DFT results

We ran r²SCAN+D3(BJ) on As substituting for S (site 3 of 3) in Sn2S3Se [Cm] (5.56% As) and found that its calculated widest DOS gap near the Fermi level E_F is 0.586 eV and its calculated E_LUMO − E_HOMO is 0.110 eV.
We ran HSE on Nb substituting for Te in Sc2MnTeO8 [Cmmm] (1 in 4) and found that its calculated widest DOS gap near the Fermi level E_F is 1.847 eV, its calculated E_LUMO − E_HOMO is 0.038 eV, its net magnetic moment of the simulation cell (spin only) is 11 μ_B and its largest local magnetic moment (spin contribution) is 2.759 μ_B.
When a Sb atom occupying an As lattice site (Sb_As) in CuAl₃As₂Se₂ [P-4m2] (1 in 8) is calculated with HSE, the calculated widest DOS gap near the Fermi level E_F is 1.826 eV and the calculated E_LUMO − E_HOMO is 1.826 eV.
When a neutral S monovacancy (V_S) (site 2 of 2) in Zn₅S₂SeTe₂ [R3m] (40-atom cell) is calculated with GW (G0W0 from r²SCAN), the calculated widest DOS gap near the Fermi level E_F is 1.136 eV and the calculated E_LUMO − E_HOMO is 1.136 eV.
When CsNiC2N2Cl [I4/mmm] is calculated with DD-r²SCANH, the calculated widest DOS gap near the Fermi level E_F is 4.488 eV, the calculated E_LUMO − E_HOMO is 4.488 eV and the largest local magnetic moment (spin contribution) is 1.728 μ_B.
We ran HSE on a neutral Sn monovacancy (V_Sn) (site 3 of 4) in Sn₁₂GeSiO₁₆ [P3m1] (30-atom cell) and found that its calculated widest DOS gap near the Fermi level E_F is 2.007 eV and its calculated E_LUMO − E_HOMO is 0.083 eV.
We ran HSE on a Zn atom occupying an Al lattice site (Zn_Al) in WAlO₄ [C2/m] (16.7% Zn) and found that its calculated widest DOS gap near the Fermi level E_F is 1.659 eV, its calculated E_LUMO − E_HOMO is 1.659 eV, its net magnetic moment of the simulation cell (spin only) is 1 μ_B and its largest local magnetic moment (spin contribution) is 0.413 μ_B.
When a Pd atom occupying a vanadium lattice site (Pd_V) (site 2 of 4) in SrV₄O₁₀ [P-1] (1 in 8) is calculated with B3PW91 (remark: doubtful), the calculated widest DOS gap near the Fermi level E_F is 1.525 eV.